First-principles data

## cotunnite-type ThS2
r2SCAN results
shear modulus μ: 37.0 GPa
Young's modulus: 98.4 GPa
lateral contraction ratio ν: 0.33
density: 7.24 g cm⁻³
bulk modulus of elasticity: 95.5 GPa
universal anisotropy index (5G_V/GR + KV/KR − 6): 0.44
measured: density = 7.36 g/cm³ (theoretical density), bulk modulus = 195 GPa

## La2GeNbN5 in Cmc21
r2SCAN results
hole effective mass along the b axis: 0.89 m_e
mh* (∥ a): 1.9 m_e
hole effective mass along [001]: 3.3 m_e